DFT (r2SCAN) predicts that monoclinic Pd5Mg (space group No. 12) has a unscreened plasma energy of free electrons of 4.75 eV, a least unscreened plasma energy over polarisations of 4.19 eV, a plasmonic quality −ε1/ε2 at 633 nm of 0.55, a sunlight absorbed by an opaque piece of 32 %, a daylight through a 10 nm film of 26 % and a width of hyperbolic range of 0.00 eV.

DFT (r2SCAN) gives Rh5SnGe (space group P4/mmm) a unscreened plasma energy of free electrons of 4.50 eV, a least unscreened plasma energy over polarisations of 4.44 eV, a lowest plasmon of 17.96 eV, a plasmonic quality −ε1/ε2 at 633 nm of 0.28, a sunlight absorbed by an opaque piece of 34 % and a daylight through a 10 nm film of 19 %.